{"compound": "MgYScAl", "space_group": "F-43m", "system": "neutral antisite aluminum on the yttrium sublattice, supercell size: 32 atoms", "method": "r2SCAN-L", "DOS within ~0.4 eV of EF [states/eV per atom]": 0.674}
{"compound": "MgNiIn5", "space_group": "P4/mmm", "system": "silver-for-magnesium substitution, 1 of 4 replaced", "method": "HSE06 hybrid DFT", "DOS within ~0.4 eV of EF [states/eV per atom]": 0.370}
{"compound": "MnPdNiGa", "space_group": "I-4m2", "method": "r2SCAN+rVV10", "DOS within ~0.4 eV of EF [states/eV per atom]": 0.376, "spin polarization near EF [%]": -3.05, "largest local magnetic moment (spin contribution) [μ_B]": 3.905}
{"compound": "RuOsPO5", "space_group": "C2/c", "method": "r2SCAN meta-GGA", "DOS within ~0.4 eV of EF [states/eV per atom]": 0.138, "excess enthalpy over a mechanical mixture of I41/amd Os2PO5 and I41/amd Ru2PO5 [meV/atom]": -5.236}
{"compound": "Hf4Zr4CN7", "space_group": "Cm", "system": "neutral zirconium-site vacancy (site 3 of 4), supercell size: 48 atoms", "method": "HISS", "DOS within ~0.4 eV of EF [states/eV per atom]": 0.199}
{"compound": "Sn3Ge3Si", "space_group": "P1", "system": "neutral silicon-site vacancy (site 1 of 2), supercell size: 42 atoms", "method": "DFT-LDA", "DOS within ~0.4 eV of EF [states/eV per atom]": 0.178}
{"compound": "cobalt cyanamide (CoCN2)", "space_group": "P63/mmc", "system": "neutral antisite carbon on the nitrogen sublattice, supercell size: 32 atoms", "method": "HSE06 hybrid DFT", "DOS within ~0.4 eV of EF [states/eV per atom]": 0.247}
{"compound": "Ru5Ni2Al7", "space_group": "P4/mmm", "method": "HSE06 hybrid DFT", "DOS within ~0.4 eV of EF [states/eV per atom]": 0.400, "polycrystalline shear modulus in the Voigt-Reuss-Hill approximation [GPa]": 119.4, "polycrystalline Young's modulus (Hill) [GPa]": 299.8, "elastic modulus C11 [GPa]": 350.5, "elastic modulus C12 [GPa]": 136.2, "elastic modulus C13 [GPa]": 124.4}